According to r2SCAN meta-GGA, La2AgAl3 (Fmmm, No. 69) has a reflectance at 450 nm of 50 %, a reflectance at 550 nm of 52 %, a reflectance at 633 nm of 51 % and a reflectance at 650 nm of 51 %.